Relaxed structures from a DFT study of the recoil ejection of Br from the surface of initially bare Ge(100), with buckled dimers (p(2×2)), then modified (added Br: 3.1 per nm²)

They can include metastable forms, forms that only their symmetry keeps from distorting, and reference structures, such as a clean host or a free molecule. Many lattices were held, and may come from another functional. Learned potentials proposed many of the starting structures, and made any amorphous part.

A slab (4 Br, 56 Ge and 16 H atoms), relaxed in r2SCAN with the first 32 atoms held:
76
Lattice="11.3135 0 0 0 11.3135 0 0 0 25.4" pbc="T T F"
H 3.683 0.842 2.007
H 9.322 0.855 2
H 4.815 1.974 2.007
H 10.459 1.992 2
H 0.855 3.665 2
H 6.498 3.683 2.007
H 1.992 4.802 2
H 7.63 4.815 2.007
H 3.665 6.511 2
H 9.34 6.498 2.007
H 4.802 7.649 2
H 10.472 7.63 2.007
H 0.842 9.34 2.007
H 6.511 9.322 2
H 1.974 10.472 2.007
H 7.649 10.459 2
Ge 2.828 0 2.938
Ge 8.485 0 2.938
Ge 0 2.828 2.938
Ge 5.657 2.828 2.938
Ge 2.828 5.657 2.938
Ge 8.485 5.657 2.938
Ge 0 8.485 2.938
Ge 5.657 8.485 2.938
Ge 1.414 1.414 4.352
Ge 7.071 1.414 4.352
Ge 4.243 4.243 4.352
Ge 9.899 4.243 4.352
Ge 1.414 7.071 4.352
Ge 7.071 7.071 4.352
Ge 4.243 9.899 4.352
Ge 9.899 9.899 4.352
Ge 11.299 0.008 5.758
Ge 8.512 2.797 5.757
Ge 2.802 2.86 5.757
Ge 0.015 5.649 5.758
Ge 5.637 5.675 5.76
Ge 2.866 8.446 5.76
Ge 8.447 8.525 5.76
Ge 5.676 11.295 5.76
Ge 4.239 1.425 7.087
Ge 7.074 4.232 7.087
Ge 9.886 7.09 7.088
Ge 1.427 9.88 7.087
Ge 9.899 1.395 7.245
Ge 1.414 4.262 7.245
Ge 4.263 7.066 7.268
Ge 7.05 9.905 7.268
Ge 5.657 2.829 8.475
Ge 8.462 5.685 8.457
Ge 0 8.485 8.504
Ge 2.852 11.285 8.457
Ge 0 2.828 8.675
Ge 2.814 5.671 8.72
Ge 5.657 8.485 8.743
Ge 8.499 11.299 8.719
Ge 1.462 1.344 10.001
Ge 7.015 1.473 10.02
Ge 4.299 4.184 10.021
Ge 9.851 4.312 10.002
Ge 7.239 7.091 10.057
Ge 1.466 7.232 10.109
Ge 9.847 9.738 10.108
Ge 4.075 9.879 10.056
Ge 10.622 6.438 10.91
Ge 0.692 10.532 10.91
Ge 5.133 0.451 11.228
Ge 6.181 5.206 11.229
Ge 3.366 2.268 11.253
Ge 7.947 3.388 11.254
Ge 8.861 8.068 11.736
Ge 2.453 8.902 11.736
Br 2.693 2.803 13.42
Br 8.62 2.85 13.42
Br 5.641 5.787 13.421
Br 5.675 11.181 13.419
